Relaxed structures from a DFT study of the etch step *RuF3 + *F → RuF4(g) (the Ru is an adatom, and takes F from the terrace) on RuAl(110) with 9.0 F per nm² on its terrace

They can include metastable forms and reference structures, such as a clean host or a free molecule. Learned potentials proposed many of the starting structures, and made any amorphous part.

A slab (Al32F12Ru33), relaxed in r2SCAN+rVV10 with the first 32 atoms held:
77
Lattice="11.9071 0 0 -5.9535 8.4196 0 0 0 22.5" pbc="T T F"
Al 1.488 0 6
Al 4.465 0 6
Al 7.442 0 6
Al 10.419 0 6
Ru 0 2.105 6
Ru 2.977 2.105 6
Ru 5.954 2.105 6
Ru 8.93 2.105 6
Al -1.488 4.21 6
Al 1.488 4.21 6
Al 4.465 4.21 6
Al 7.442 4.21 6
Ru -2.977 6.315 6
Ru 0 6.315 6
Ru 2.977 6.315 6
Ru 5.954 6.315 6
Ru 0 0 8.105
Ru 2.977 0 8.105
Ru 5.954 0 8.105
Ru 8.93 0 8.105
Al -1.488 2.105 8.105
Al 1.488 2.105 8.105
Al 4.465 2.105 8.105
Al 7.442 2.105 8.105
Ru -2.977 4.21 8.105
Ru 0 4.21 8.105
Ru 2.977 4.21 8.105
Ru 5.954 4.21 8.105
Al -4.465 6.315 8.105
Al -1.488 6.315 8.105
Al 1.488 6.315 8.105
Al 4.465 6.315 8.105
Al 10.419 0.015 10.124
Al -1.489 4.201 10.08
Al 1.432 4.217 10.094
Al 4.465 4.208 10.075
Al 7.499 4.217 10.094
Al -4.415 8.405 10.091
Al 1.438 8.404 10.09
Al -1.49 8.409 10.243
Ru 0.004 2.081 10.271
Ru 2.955 2.118 10.286
Ru 5.976 2.117 10.286
Ru 8.925 2.08 10.271
Ru -2.956 6.327 10.325
Ru -0.021 6.327 10.327
Ru 2.969 6.315 10.324
Ru 5.961 6.315 10.321
Ru -2.904 4.147 12.102
Ru -0.073 4.148 12.101
Ru -5.845 8.404 12.086
Ru 2.867 8.403 12.086
Ru 3.032 4.244 12.158
Ru 5.898 4.243 12.156
Ru 2.753 0.081 12.29
Ru 6.174 0.082 12.285
Al 4.464 1.988 12.293
Al 10.418 1.921 12.359
Al 7.537 6.102 12.446
Al 1.453 2.275 12.451
Al 7.477 2.274 12.455
Al 1.393 6.104 12.452
Al -1.489 6.35 12.516
Al 4.467 6.519 12.477
F -0.214 2.394 13.605
F 9.139 2.391 13.605
F -1.487 7.796 13.587
F -2.822 5.717 13.667
F -0.15 5.721 13.667
F -4.908 7.165 13.729
F 1.947 7.16 13.733
F 2.093 1.438 13.848
F 6.833 1.433 13.848
Ru 4.465 4.213 14.019
F 4.463 2.165 14.06
F 4.471 6.253 14.234
F 4.458 4.138 15.869

A slab (Al32F12Ru33, net moment 1.1 μB), relaxed in r2SCAN+rVV10 with the first 32 atoms held:
77
Lattice="11.9071 0 0 -5.9535 8.4196 0 0 0 22.5" pbc="T T F"
Al 1.488 0 6
Al 4.465 0 6
Al 7.442 0 6
Al 10.419 0 6
Ru 0 2.105 6
Ru 2.977 2.105 6
Ru 5.954 2.105 6
Ru 8.93 2.105 6
Al -1.488 4.21 6
Al 1.488 4.21 6
Al 4.465 4.21 6
Al 7.442 4.21 6
Ru -2.977 6.315 6
Ru 0 6.315 6
Ru 2.977 6.315 6
Ru 5.954 6.315 6
Ru 0 0 8.105
Ru 2.977 0 8.105
Ru 5.954 0 8.105
Ru 8.93 0 8.105
Al -1.488 2.105 8.105
Al 1.488 2.105 8.105
Al 4.465 2.105 8.105
Al 7.442 2.105 8.105
Ru -2.977 4.21 8.105
Ru 0 4.21 8.105
Ru 2.977 4.21 8.105
Ru 5.954 4.21 8.105
Al -4.465 6.315 8.105
Al -1.488 6.315 8.105
Al 1.488 6.315 8.105
Al 4.465 6.315 8.105
Al 10.419 0.015 10.122
Al -1.488 4.2 10.079
Al 1.434 4.214 10.097
Al 4.466 4.198 10.081
Al 7.496 4.215 10.096
Al -4.416 8.403 10.085
Al 1.44 8.402 10.081
Al -1.491 8.407 10.223
Ru 0.003 2.079 10.278
Ru 2.955 2.109 10.291
Ru 5.976 2.106 10.294
Ru 8.925 2.079 10.279
Ru -2.957 6.327 10.329
Ru -0.018 6.329 10.332
Ru 2.972 6.313 10.326
Ru 5.958 6.314 10.323
Ru -2.902 4.145 12.103
Ru -0.074 4.147 12.103
Ru -5.843 8.397 12.081
Ru 2.862 8.393 12.08
Ru 3.033 4.249 12.165
Ru 5.9 4.245 12.166
Ru 2.76 0.082 12.293
Ru 6.167 0.083 12.283
Al 4.461 2.008 12.301
Al 10.418 1.917 12.369
Al 1.453 2.279 12.463
Al 7.478 2.277 12.471
Al 1.39 6.101 12.466
Al 7.541 6.098 12.451
Al -1.488 6.346 12.52
Al 4.467 6.513 12.484
F -0.215 2.404 13.611
F 9.141 2.403 13.613
F -1.485 7.793 13.591
F -2.815 5.712 13.672
F -0.146 5.719 13.673
F -4.89 7.175 13.728
F 1.946 7.165 13.74
F 2.092 1.439 13.856
F 6.836 1.429 13.857
Ru 4.467 4.222 14.032
F 4.463 2.172 14.069
F 4.476 6.264 14.242
F 4.482 4.147 15.882

A slab (Al32F12Ru33), relaxed in r2SCAN+rVV10 with the first 32 atoms held:
77
Lattice="11.9071 0 0 -5.9535 8.4196 0 0 0 22.5" pbc="T T F"
Al 1.488 0 6
Al 4.465 0 6
Al 7.442 0 6
Al 10.419 0 6
Ru 0 2.105 6
Ru 2.977 2.105 6
Ru 5.954 2.105 6
Ru 8.93 2.105 6
Al -1.488 4.21 6
Al 1.488 4.21 6
Al 4.465 4.21 6
Al 7.442 4.21 6
Ru -2.977 6.315 6
Ru 0 6.315 6
Ru 2.977 6.315 6
Ru 5.954 6.315 6
Ru 0 0 8.105
Ru 2.977 0 8.105
Ru 5.954 0 8.105
Ru 8.93 0 8.105
Al -1.488 2.105 8.105
Al 1.488 2.105 8.105
Al 4.465 2.105 8.105
Al 7.442 2.105 8.105
Ru -2.977 4.21 8.105
Ru 0 4.21 8.105
Ru 2.977 4.21 8.105
Ru 5.954 4.21 8.105
Al -4.465 6.315 8.105
Al -1.488 6.315 8.105
Al 1.488 6.315 8.105
Al 4.465 6.315 8.105
Al 7.442 0.016 10.124
Al -1.547 4.217 10.095
Al 1.488 4.208 10.075
Al 4.522 4.218 10.094
Al 7.444 4.201 10.081
Al -1.54 8.406 10.091
Al 4.514 8.405 10.088
Al -4.463 8.41 10.243
Ru -0.022 2.117 10.286
Ru 2.999 2.119 10.286
Ru 5.949 2.082 10.272
Ru 8.934 2.079 10.27
Ru -2.997 6.327 10.324
Ru -0.008 6.316 10.323
Ru 2.984 6.315 10.324
Ru 5.974 6.327 10.327
Ru 6.027 4.149 12.1
Ru 8.856 4.147 12.105
Ru -0.109 8.404 12.086
Ru 3.087 8.4 12.086
Ru 0.054 4.243 12.157
Ru 2.92 4.246 12.156
Ru 3.203 0.083 12.292
Ru 11.688 0.082 12.282
Al 1.49 1.989 12.293
Al 7.442 1.92 12.36
Al -1.524 2.273 12.449
Al -1.586 6.101 12.446
Al 4.501 2.276 12.455
Al 4.561 6.104 12.456
Al -4.465 6.351 12.515
Al 1.486 6.518 12.479
F 6.162 2.398 13.603
F 8.714 2.397 13.606
F -4.468 7.798 13.586
F -3.136 5.718 13.669
F 6.1 5.724 13.667
F -1.05 7.166 13.728
F 3.997 7.157 13.735
F -0.886 1.431 13.844
F 3.856 1.44 13.851
Ru 1.484 4.212 14.019
F 1.484 2.164 14.06
F 1.478 6.252 14.235
F 1.484 4.139 15.869

A slab (Al32F12Ru33, net moment 1.1 μB), relaxed in r2SCAN+rVV10 with the first 32 atoms held:
77
Lattice="11.9071 0 0 -5.9535 8.4196 0 0 0 22.5" pbc="T T F"
Al 1.488 0 6
Al 4.465 0 6
Al 7.442 0 6
Al 10.419 0 6
Ru 0 2.105 6
Ru 2.977 2.105 6
Ru 5.954 2.105 6
Ru 8.93 2.105 6
Al -1.488 4.21 6
Al 1.488 4.21 6
Al 4.465 4.21 6
Al 7.442 4.21 6
Ru -2.977 6.315 6
Ru 0 6.315 6
Ru 2.977 6.315 6
Ru 5.954 6.315 6
Ru 0 0 8.105
Ru 2.977 0 8.105
Ru 5.954 0 8.105
Ru 8.93 0 8.105
Al -1.488 2.105 8.105
Al 1.488 2.105 8.105
Al 4.465 2.105 8.105
Al 7.442 2.105 8.105
Ru -2.977 4.21 8.105
Ru 0 4.21 8.105
Ru 2.977 4.21 8.105
Ru 5.954 4.21 8.105
Al -4.465 6.315 8.105
Al -1.488 6.315 8.105
Al 1.488 6.315 8.105
Al 4.465 6.315 8.105
Al 7.443 0.015 10.122
Al -1.543 4.215 10.097
Al 1.487 4.199 10.081
Al 4.52 4.215 10.096
Al 7.442 4.201 10.079
Al -1.538 8.403 10.083
Al 4.514 8.403 10.082
Al -4.465 8.407 10.224
Ru -0.023 2.108 10.293
Ru 2.998 2.109 10.291
Ru 5.95 2.078 10.279
Ru 8.934 2.079 10.279
Ru -2.996 6.328 10.33
Ru -0.005 6.315 10.325
Ru 2.981 6.314 10.325
Ru 5.972 6.328 10.331
Ru 6.028 4.146 12.103
Ru 8.855 4.146 12.103
Ru -0.113 8.396 12.08
Ru 3.092 8.395 12.08
Ru 0.054 4.247 12.166
Ru 2.921 4.248 12.164
Ru 3.194 0.083 12.291
Ru 11.691 0.083 12.289
Al 1.49 2.008 12.3
Al 7.443 1.916 12.37
Al -1.524 2.279 12.467
Al 4.5 2.279 12.463
Al -1.587 6.099 12.456
Al 4.565 6.099 12.461
Al -4.466 6.347 12.519
Al 1.488 6.514 12.485
F 6.168 2.405 13.612
F 8.717 2.404 13.613
F -4.467 7.794 13.591
F -3.134 5.715 13.672
F 6.106 5.717 13.673
F -1.055 7.174 13.732
F 4.019 7.168 13.736
F -0.884 1.436 13.857
F 3.861 1.439 13.856
Ru 1.487 4.224 14.031
F 1.489 2.173 14.068
F 1.485 6.266 14.244
F 1.491 4.151 15.881

A slab (Al32F12Ru33), relaxed in r2SCAN+rVV10 with the first 32 atoms held:
77
Lattice="11.9071 0 0 -5.9535 8.4196 0 0 0 22.5" pbc="T T F"
Al 1.488 0 6
Al 4.465 0 6
Al 7.442 0 6
Al 10.419 0 6
Ru 0 2.105 6
Ru 2.977 2.105 6
Ru 5.954 2.105 6
Ru 8.93 2.105 6
Al -1.488 4.21 6
Al 1.488 4.21 6
Al 4.465 4.21 6
Al 7.442 4.21 6
Ru -2.977 6.315 6
Ru 0 6.315 6
Ru 2.977 6.315 6
Ru 5.954 6.315 6
Ru 0 0 8.105
Ru 2.977 0 8.105
Ru 5.954 0 8.105
Ru 8.93 0 8.105
Al -1.488 2.105 8.105
Al 1.488 2.105 8.105
Al 4.465 2.105 8.105
Al 7.442 2.105 8.105
Ru -2.977 4.21 8.105
Ru 0 4.21 8.105
Ru 2.977 4.21 8.105
Ru 5.954 4.21 8.105
Al -4.465 6.315 8.105
Al -1.488 6.315 8.105
Al 1.488 6.315 8.105
Al 4.465 6.315 8.105
Al 7.405 4.26 10.016
Al 1.476 0.016 10.133
Al 1.399 4.207 10.117
Al 4.491 4.209 10.093
Al -1.422 4.291 10.093
Al 1.535 8.387 10.052
Al -1.533 8.4 10.154
Al 4.509 8.399 10.205
Ru -0.069 2.096 10.279
Ru 2.983 2.129 10.272
Ru -2.979 6.314 10.26
Ru 2.971 6.286 10.34
Ru 5.96 6.298 10.315
Ru 0.02 6.364 10.27
Ru 5.989 2.079 10.362
Ru 8.943 2.133 10.418
Ru 8.79 3.862 11.974
Ru 8.809 0.013 12.123
Ru 6.104 0.178 12.073
Al 1.464 2.295 12.239
Ru 5.99 4.106 12.209
Ru -0.136 4.186 12.195
Ru 3.044 4.234 12.156
Ru -5.783 8.393 12.249
Ru -3.04 8.405 12.178
Al -1.454 6.442 12.301
Al 4.387 1.949 12.442
Al 1.387 6.167 12.428
Al 4.502 6.513 12.401
Al 7.55 6.092 12.453
Al 10.441 1.887 12.674
F 1.595 1.256 13.643
F -0.24 5.998 13.613
F -2.796 6.398 13.556
F 2.05 7.125 13.726
F -0.51 2.795 13.841
F 6.72 6.941 13.75
F 6.649 1.285 13.876
Al 7.753 2.626 13.96
Ru 4.421 4.144 14.03
F 9.182 1.5 14.057
F 4.417 6.188 14.134
F 4.228 2.116 14.21
F 7.615 3.426 15.39
F 4.271 4.224 15.869

A slab (Al32F12Ru33, net moment 1.6 μB), relaxed in r2SCAN+rVV10 with the first 32 atoms held:
77
Lattice="11.9071 0 0 -5.9535 8.4196 0 0 0 22.5" pbc="T T F"
Al 1.488 0 6
Al 4.465 0 6
Al 7.442 0 6
Al 10.419 0 6
Ru 0 2.105 6
Ru 2.977 2.105 6
Ru 5.954 2.105 6
Ru 8.93 2.105 6
Al -1.488 4.21 6
Al 1.488 4.21 6
Al 4.465 4.21 6
Al 7.442 4.21 6
Ru -2.977 6.315 6
Ru 0 6.315 6
Ru 2.977 6.315 6
Ru 5.954 6.315 6
Ru 0 0 8.105
Ru 2.977 0 8.105
Ru 5.954 0 8.105
Ru 8.93 0 8.105
Al -1.488 2.105 8.105
Al 1.488 2.105 8.105
Al 4.465 2.105 8.105
Al 7.442 2.105 8.105
Ru -2.977 4.21 8.105
Ru 0 4.21 8.105
Ru 2.977 4.21 8.105
Ru 5.954 4.21 8.105
Al -4.465 6.315 8.105
Al -1.488 6.315 8.105
Al 1.488 6.315 8.105
Al 4.465 6.315 8.105
Al 7.395 4.263 10.02
Al 1.541 8.38 10.041
Al 1.48 0.022 10.139
Al 1.4 4.207 10.118
Al 4.499 4.214 10.105
Al -1.424 4.289 10.099
Al -1.539 8.393 10.149
Al 4.513 8.404 10.205
Ru -0.067 2.099 10.28
Ru 2.993 2.131 10.273
Ru -2.983 6.312 10.261
Ru 2.973 6.287 10.346
Ru 5.961 6.31 10.305
Ru 0.023 6.371 10.278
Ru 5.987 2.058 10.354
Ru 8.931 2.135 10.424
Ru 8.773 3.866 11.983
Ru 8.804 0.01 12.112
Ru 6.114 0.215 12.066
Al 1.466 2.293 12.235
Ru 6.009 4.095 12.233
Ru -0.132 4.186 12.202
Ru 3.038 4.243 12.16
Ru -3.022 8.406 12.18
Al -1.468 6.414 12.298
Ru -5.784 8.392 12.253
Al 1.382 6.17 12.44
Al 4.519 6.494 12.401
Al 4.381 1.979 12.458
Al 7.543 6.106 12.462
Al 10.437 1.889 12.674
F 1.605 1.255 13.639
F -0.246 6.016 13.615
F -2.8 6.404 13.564
F 2.053 7.129 13.73
F -0.502 2.79 13.839
F 6.719 6.955 13.762
F 6.652 1.276 13.92
Al 7.755 2.614 13.984
F 9.194 1.502 14.064
Ru 4.392 4.174 14.053
F 4.41 6.213 14.143
F 4.214 2.138 14.224
F 7.641 3.436 15.403
F 4.23 4.254 15.893

A slab (Al32F12Ru33, net moment 1.2 μB), relaxed in r2SCAN+rVV10 with the first 32 atoms held:
77
Lattice="11.9071 0 0 -5.9535 8.4196 0 0 0 22.5" pbc="T T F"
Al 1.488 0 6
Al 4.465 0 6
Al 7.442 0 6
Al 10.419 0 6
Ru 0 2.105 6
Ru 2.977 2.105 6
Ru 5.954 2.105 6
Ru 8.93 2.105 6
Al -1.488 4.21 6
Al 1.488 4.21 6
Al 4.465 4.21 6
Al 7.442 4.21 6
Ru -2.977 6.315 6
Ru 0 6.315 6
Ru 2.977 6.315 6
Ru 5.954 6.315 6
Ru 0 0 8.105
Ru 2.977 0 8.105
Ru 5.954 0 8.105
Ru 8.93 0 8.105
Al -1.488 2.105 8.105
Al 1.488 2.105 8.105
Al 4.465 2.105 8.105
Al 7.442 2.105 8.105
Ru -2.977 4.21 8.105
Ru 0 4.21 8.105
Ru 2.977 4.21 8.105
Ru 5.954 4.21 8.105
Al -4.465 6.315 8.105
Al -1.488 6.315 8.105
Al 1.488 6.315 8.105
Al 4.465 6.315 8.105
Al 7.443 0.015 10.124
Al -1.54 4.215 10.096
Al 1.487 4.197 10.081
Al 4.518 4.214 10.096
Al 7.442 4.2 10.078
Al -1.535 8.402 10.081
Al 4.511 8.402 10.082
Al -4.466 8.406 10.219
Ru -0.022 2.106 10.293
Ru 2.999 2.106 10.293
Ru 5.949 2.079 10.281
Ru 8.935 2.08 10.28
Ru -2.995 6.328 10.333
Ru -0.005 6.314 10.324
Ru 2.982 6.312 10.324
Ru 5.972 6.328 10.332
Ru 6.028 4.146 12.101
Ru 8.856 4.147 12.1
Ru -0.115 8.394 12.081
Ru 3.092 8.395 12.082
Ru 0.055 4.247 12.167
Ru 2.922 4.246 12.165
Ru 3.186 0.084 12.279
Ru 11.696 0.083 12.281
Al 1.487 2.014 12.306
Al 7.442 1.915 12.373
Al -1.523 2.279 12.47
Al 4.501 2.279 12.472
Al -1.586 6.101 12.465
Al 4.563 6.101 12.463
Al -4.465 6.343 12.521
Al 1.489 6.514 12.484
F 6.165 2.404 13.613
F 8.718 2.405 13.613
F -4.465 7.79 13.589
F -3.126 5.717 13.674
F 6.105 5.715 13.674
F -1.034 7.166 13.739
F 4.016 7.168 13.738
F -0.884 1.429 13.856
F 3.861 1.426 13.857
Ru 1.49 4.224 14.035
F 1.489 2.174 14.075
F 1.491 6.265 14.243
F 1.479 4.149 15.885

A slab (Al32F8Ru32, net moment 1.6 μB), relaxed in r2SCAN+rVV10 with the first 32 atoms held:
72
Lattice="11.9071 0 0 -5.9535 8.4196 0 0 0 22.5" pbc="T T F"
Al 1.488 0 6
Al 4.465 0 6
Al 7.442 0 6
Al 10.419 0 6
Ru 0 2.105 6
Ru 2.977 2.105 6
Ru 5.954 2.105 6
Ru 8.93 2.105 6
Al -1.488 4.21 6
Al 1.488 4.21 6
Al 4.465 4.21 6
Al 7.442 4.21 6
Ru -2.977 6.315 6
Ru 0 6.315 6
Ru 2.977 6.315 6
Ru 5.954 6.315 6
Ru 0 0 8.105
Ru 2.977 0 8.105
Ru 5.954 0 8.105
Ru 8.93 0 8.105
Al -1.488 2.105 8.105
Al 1.488 2.105 8.105
Al 4.465 2.105 8.105
Al 7.442 2.105 8.105
Ru -2.977 4.21 8.105
Ru 0 4.21 8.105
Ru 2.977 4.21 8.105
Ru 5.954 4.21 8.105
Al -4.465 6.315 8.105
Al -1.488 6.315 8.105
Al 1.488 6.315 8.105
Al 4.465 6.315 8.105
Al 1.439 4.17 10.114
Al 4.519 4.173 10.107
Al -4.402 8.384 10.118
Al 4.403 8.361 10.119
Ru 5.947 2.094 10.238
Ru 8.962 2.092 10.249
Al -1.514 4.204 10.183
Al 7.454 4.177 10.162
Ru 0.005 6.306 10.203
Al -1.471 8.389 10.152
Al 1.472 8.398 10.194
Ru -0.019 2.048 10.261
Ru 2.985 2.096 10.27
Ru -3.002 6.32 10.308
Ru 2.97 6.26 10.253
Ru 5.97 6.324 10.311
Ru 0.003 0.311 12.065
Ru 2.988 4.476 12.102
Ru 3.012 0.097 12.25
Al 7.426 1.908 12.2
Ru 0.049 4.174 12.24
Ru 5.916 4.225 12.194
Al -1.465 6.142 12.247
Ru 3.044 8.348 12.245
Ru 5.836 0.014 12.258
Ru 8.85 4.21 12.262
Al 1.4 6.44 12.308
Al 1.595 2.309 12.388
Al 4.409 2.273 12.415
Al 4.553 6.433 12.406
Al -1.573 2.234 12.507
Al 7.36 6.351 12.609
F 7.407 3.003 13.571
F -4.531 7.82 13.638
F 2.825 1.941 13.686
F 5.767 5.939 13.708
F -1.433 7.172 13.668
F 5.315 1.534 13.75
F -3.527 5.571 13.834
F 9.582 1.427 13.88

A slab (Al32F12Ru33, net moment 0.4 μB), relaxed in r2SCAN+rVV10 with the first 32 atoms held:
77
Lattice="11.9071 0 0 -5.9535 8.4196 0 0 0 22.5" pbc="T T F"
Al 1.488 0 6
Al 4.465 0 6
Al 7.442 0 6
Al 10.419 0 6
Ru 0 2.105 6
Ru 2.977 2.105 6
Ru 5.954 2.105 6
Ru 8.93 2.105 6
Al -1.488 4.21 6
Al 1.488 4.21 6
Al 4.465 4.21 6
Al 7.442 4.21 6
Ru -2.977 6.315 6
Ru 0 6.315 6
Ru 2.977 6.315 6
Ru 5.954 6.315 6
Ru 0 0 8.105
Ru 2.977 0 8.105
Ru 5.954 0 8.105
Ru 8.93 0 8.105
Al -1.488 2.105 8.105
Al 1.488 2.105 8.105
Al 4.465 2.105 8.105
Al 7.442 2.105 8.105
Ru -2.977 4.21 8.105
Ru 0 4.21 8.105
Ru 2.977 4.21 8.105
Ru 5.954 4.21 8.105
Al -4.465 6.315 8.105
Al -1.488 6.315 8.105
Al 1.488 6.315 8.105
Al 4.465 6.315 8.105
Al 1.489 0.001 10.11
Al 7.442 0 10.11
Al -1.489 4.21 10.099
Al 1.481 4.21 10.129
Al 4.465 4.21 10.148
Al 7.45 4.21 10.129
Al 10.418 0.005 10.158
Al -1.488 8.415 10.158
Ru 0.006 2.093 10.257
Ru 2.983 2.125 10.29
Ru 5.947 2.125 10.288
Ru 8.925 2.092 10.257
Ru -2.983 6.327 10.256
Ru 0.006 6.327 10.257
Ru 2.983 6.295 10.29
Ru 5.948 6.295 10.289
Ru -2.923 4.21 12.102
Ru -0.053 4.209 12.101
Ru 2.903 0.055 12.16
Ru 6.027 0.056 12.159
Ru -5.878 8.362 12.157
Ru 2.901 8.363 12.16
Al 10.418 1.974 12.329
Ru 2.975 4.209 12.338
Ru 5.952 4.21 12.336
Al -1.488 6.444 12.328
Al 1.401 2.203 12.386
Al 7.529 2.205 12.384
Al -4.377 6.215 12.386
Al 1.4 6.215 12.386
Al 4.465 2.02 12.472
Al 4.464 6.4 12.474
F -0.191 2.407 13.59
F 9.123 2.409 13.59
F -2.785 6.013 13.591
F -0.191 6.013 13.59
F 2.114 1.366 13.753
F 6.816 1.368 13.752
F 2.114 7.053 13.753
F 6.814 7.05 13.753
F 4.466 2.165 14.272
Ru 4.465 4.209 14.296
F 4.465 6.253 14.273
F 2.481 4.209 14.403
F 6.448 4.208 14.402

A slab (Al32F12Ru33, net moment 4.6 μB), relaxed in r2SCAN+rVV10 with the first 32 atoms held:
77
Lattice="11.9071 0 0 -5.9535 8.4196 0 0 0 22.5" pbc="T T F"
Al 1.488 0 6
Al 4.465 0 6
Al 7.442 0 6
Al 10.419 0 6
Ru 0 2.105 6
Ru 2.977 2.105 6
Ru 5.954 2.105 6
Ru 8.93 2.105 6
Al -1.488 4.21 6
Al 1.488 4.21 6
Al 4.465 4.21 6
Al 7.442 4.21 6
Ru -2.977 6.315 6
Ru 0 6.315 6
Ru 2.977 6.315 6
Ru 5.954 6.315 6
Ru 0 0 8.105
Ru 2.977 0 8.105
Ru 5.954 0 8.105
Ru 8.93 0 8.105
Al -1.488 2.105 8.105
Al 1.488 2.105 8.105
Al 4.465 2.105 8.105
Al 7.442 2.105 8.105
Ru -2.977 4.21 8.105
Ru 0 4.21 8.105
Ru 2.977 4.21 8.105
Ru 5.954 4.21 8.105
Al -4.465 6.315 8.105
Al -1.488 6.315 8.105
Al 1.488 6.315 8.105
Al 4.465 6.315 8.105
Al -1.549 4.195 10.047
Al 7.499 4.234 10.047
Al 7.444 0.035 10.053
Al 10.468 0.044 10.112
Al 1.482 4.219 10.101
Al 4.476 4.207 10.097
Al -4.514 8.377 10.112
Al -1.491 8.382 10.052
Ru 0.039 2.111 10.336
Ru 8.919 2.065 10.274
Ru 5.914 6.316 10.325
Ru -2.968 6.356 10.266
Ru 2.969 2.083 10.422
Ru 5.926 2.087 10.4
Ru 0.032 6.333 10.396
Ru 2.985 6.336 10.427
Ru 5.95 0.005 12.004
Ru 3.033 0.299 12.076
Ru 6.156 4.145 12.062
Ru -0.21 4.238 12.061
Ru 8.925 4.203 12.128
Ru 2.92 8.128 12.074
Ru 2.985 4.197 12.188
Ru -5.953 8.419 12.157
Al 10.323 1.97 12.398
Al -4.375 6.437 12.38
Al 7.561 2 12.505
Al -1.611 6.41 12.475
Al 1.287 2.249 12.849
Al 4.666 6.156 12.825
Al 1.125 5.975 13.292
Al 4.853 2.449 13.37
F -0.355 1.632 13.748
F 8.973 1.883 13.711
F -3.018 6.507 13.691
F 6.309 6.764 13.731
F -0.425 6.879 13.835
F 3.859 1.117 13.896
F 6.387 1.529 13.884
F 2.103 7.295 13.882
F 4.171 5.887 14.536
F 1.778 2.528 14.558
Ru 2.972 4.209 14.561
F 1.174 5.109 14.835
F 4.76 3.306 14.907

A slab (Al32F12Ru33, net moment 0.3 μB), relaxed in r2SCAN+rVV10 with the first 32 atoms held:
77
Lattice="11.9071 0 0 -5.9535 8.4196 0 0 0 22.5" pbc="T T F"
Al 1.488 0 6
Al 4.465 0 6
Al 7.442 0 6
Al 10.419 0 6
Ru 0 2.105 6
Ru 2.977 2.105 6
Ru 5.954 2.105 6
Ru 8.93 2.105 6
Al -1.488 4.21 6
Al 1.488 4.21 6
Al 4.465 4.21 6
Al 7.442 4.21 6
Ru -2.977 6.315 6
Ru 0 6.315 6
Ru 2.977 6.315 6
Ru 5.954 6.315 6
Ru 0 0 8.105
Ru 2.977 0 8.105
Ru 5.954 0 8.105
Ru 8.93 0 8.105
Al -1.488 2.105 8.105
Al 1.488 2.105 8.105
Al 4.465 2.105 8.105
Al 7.442 2.105 8.105
Ru -2.977 4.21 8.105
Ru 0 4.21 8.105
Ru 2.977 4.21 8.105
Ru 5.954 4.21 8.105
Al -4.465 6.315 8.105
Al -1.488 6.315 8.105
Al 1.488 6.315 8.105
Al 4.465 6.315 8.105
Al 1.489 4.204 10.113
Al -4.465 8.405 10.135
Al 1.488 8.402 10.05
Al 4.52 8.372 10.15
Ru -0.091 2.107 10.19
Ru 3.067 2.107 10.189
Al -1.475 4.235 10.156
Al 4.451 4.234 10.155
Al 7.442 4.189 10.183
Al -1.543 8.373 10.151
Ru -2.969 6.304 10.279
Ru 0.005 6.328 10.287
Ru 2.971 6.328 10.287
Ru 5.946 6.304 10.28
Ru 5.926 2.065 10.381
Ru 8.958 2.064 10.383
Al 1.489 2.031 11.946
Ru 6.015 0.091 12.082
Ru 8.869 0.093 12.081
Ru 0.071 4.134 12.242
Ru 2.907 4.134 12.243
Ru -2.819 4.199 12.232
Ru 5.795 4.201 12.23
Al 7.443 6.043 12.247
Ru -5.908 8.389 12.225
Ru -3.023 8.39 12.226
Al 7.44 2.414 12.4
Al -1.355 6.38 12.439
Al 4.331 6.381 12.44
Al 1.489 6.289 12.466
Al -1.322 2.023 12.678
Al 4.3 2.022 12.674
F 7.444 1.184 13.632
F -4.466 7.164 13.589
F 0.164 6.835 13.655
F 2.813 6.835 13.655
F -2.263 5.72 13.776
F 5.24 5.719 13.776
F 5.394 2.73 13.858
F 9.493 2.733 13.861
F -0.156 1.447 14.059
F 3.134 1.448 14.057
Ru 1.489 2.858 14.15
F 0.095 4.244 14.36
F 2.884 4.243 14.36
